| Crystal | Space group | Case | Method | Remark | Result | experiment |
|---|---|---|---|---|---|---|
| CaCsN3O6 | No. 146 | - | HISS+SOC | - | calculated widest band gap in the vicinity of the Fermi level 5.794 eV; calculated E_gap (HOMO-LUMO) 5.794 eV | - |
| La3Mn2Sb3O14 | R-3m | Al substituting for Mn (8-fold site), 1 in 4 | r²SCAN | doubtful: the moment doesn't fit the electron count, so bands are partly filled on this k-mesh | calculated widest band gap in the vicinity of the Fermi level 0.759 eV; calculated E_gap (HOMO-LUMO) 0.000 eV | - |
| Cs2LiPO4 | Cmc21 | - | r²SCAN | - | calculated widest band gap in the vicinity of the Fermi level 5.380 eV; calculated E_gap (HOMO-LUMO) 5.380 eV | - |
| Na2SnF6 | P-31m | O substituting for F, 1 in 36 | LDA | doubtful | calculated widest band gap in the vicinity of the Fermi level 3.095 eV | - |
| CZTSe | No. 121 | scandium at the tin position (Sc_Sn), 1 in 4 | HSE06 | - | calculated widest band gap in the vicinity of the Fermi level 0.800 eV; calculated E_gap (HOMO-LUMO) 0.000 eV | undoped Cu2ZnSnSe4 (I-4): band gap 1.0 eV (direct) |
| Te4O9 | No. 148 | selenium at the tellurium position (Se_Te) (6-fold site), 1 in 8 | HSE06+D3(BJ) | - | calculated widest band gap in the vicinity of the Fermi level 3.190 eV; calculated E_gap (HOMO-LUMO) 3.190 eV | - |
| Fr4TeO5 | No. 79 | tantalum at the tellurium position (Ta_Te), 1 in 4 | PBEsol | doubtful: the cell's symmetry or starting geometry may have kept it from a lower structure | calculated widest band gap in the vicinity of the Fermi level 1.507 eV; calculated E_gap (HOMO-LUMO) 0.093 eV | - |
| SnCuScS3 | No. 11 | - | RS-DDH | - | calculated widest band gap in the vicinity of the Fermi level 1.470 eV; calculated E_gap (HOMO-LUMO) 1.470 eV | - |
| AlGeP | No. 156 | - | HSE06 | - | calculated widest band gap in the vicinity of the Fermi level 1.335 eV; calculated E_gap (HOMO-LUMO) 1.335 eV | - |
| ordered Mg0.2Cd0.8S | No. 82 | tellurium at the sulfur position (Te_S) (next to 3 Cd and 1 Mg), 5% Te | LC-ωPBE | - | calculated widest band gap in the vicinity of the Fermi level 7.158 eV; calculated E_gap (HOMO-LUMO) 7.158 eV | - |
| AlPS3Se | P1 | Co substituting for Al, 1 in 6 | r2SCAN+rVV10 | - | calculated widest band gap in the vicinity of the Fermi level 0.630 eV; calculated E_gap (HOMO-LUMO) 0.388 eV | - |
| perovskite lanthanum indate | - | yttrium at the lanthanum position (Y_La), 1 in 8 | HISS | - | calculated widest band gap in the vicinity of the Fermi level 5.319 eV; calculated E_gap (HOMO-LUMO) 5.319 eV | - |
| Zn2Si2P3As | No. 5 | - | PBEsol | - | calculated widest band gap in the vicinity of the Fermi level 1.083 eV; calculated E_gap (HOMO-LUMO) 1.083 eV | - |
| sodium thiocarbonate | No. 15 | - | r2SCAN+D3(BJ)-ATM | - | calculated widest band gap in the vicinity of the Fermi level 1.427 eV; calculated E_gap (HOMO-LUMO) 1.427 eV | - |
| CaH2CdO2Cl2 | No. 156 | neutral calcium on the cadmium site (Ca_Cd), 32-atom cell | HSE06 | - | calculated widest band gap in the vicinity of the Fermi level 5.112 eV; calculated E_gap (HOMO-LUMO) 5.112 eV | - |
| InCuBrI3 | No. 1 | selenium at the iodine position (Se_I) (site 3 of 3), 1 in 15 | HSE06 | - | calculated widest band gap in the vicinity of the Fermi level 1.485 eV; calculated E_gap (HOMO-LUMO) 1.244 eV; net spin magnetic moment per cell 1 Bohr magnetons; largest on-site spin moment 0.387 Bohr magnetons | - |
| MnNaSi2O6 | No. 15 | platinum at the manganese position (Pt_Mn), 1 in 4 | PBEsol | doubtful | calculated widest band gap in the vicinity of the Fermi level 0.767 eV | - |
| GeSi5 | No. 186 | neutral silicon-site vacancy (V_Si) (site 4 of 5), 48-atom cell | HSE06 | doubtful: the cell, or its vacuum, may be too small for this result | calculated widest band gap in the vicinity of the Fermi level 0.830 eV; calculated E_gap (HOMO-LUMO) 0.830 eV | - |
| Rh4InLiO8 | No. 216 | neutral interstitial hydrogen (H_i), 28-atom cell | PBEsol | - | calculated widest band gap in the vicinity of the Fermi level 0.245 eV; calculated E_gap (HOMO-LUMO) 0.000 eV | - |
| Ga2S2Te | No. 109 | phosphorus at the gallium position (P_Ga), 1 in 12 | DD-r2SCANH | - | calculated widest band gap in the vicinity of the Fermi level 2.786 eV; calculated E_gap (HOMO-LUMO) 2.786 eV | - |
| Na2SiTeO6 | No. 146 | selenium at the tellurium position (Se_Te), 1 in 4 | HSE06 | - | calculated widest band gap in the vicinity of the Fermi level 5.260 eV; calculated E_gap (HOMO-LUMO) 5.260 eV | - |
| CuGd2RbS4 | No. 63 | - | HSE06 | - | calculated widest band gap in the vicinity of the Fermi level 1.613 eV; calculated E_gap (HOMO-LUMO) 1.613 eV; largest on-site spin moment 7.006 Bohr magnetons | - |
| scheelite-type barium tungstate | - | titanium at the barium position (Ti_Ba), 1 in 4 | DSH | doubtful | calculated widest band gap in the vicinity of the Fermi level 3.180 eV | - |
| ordered In0.25Ga0.75Sb | No. 156 | aluminum at the indium position (Al_In), 1 in 4 | PBEsol0 | - | calculated widest band gap in the vicinity of the Fermi level 1.159 eV; calculated E_gap (HOMO-LUMO) 1.159 eV | undoped In0.25Ga0.75Sb (alloy, F-43m): band gap 0.5 eV (polycrystal, 300 K, electrical and optical) |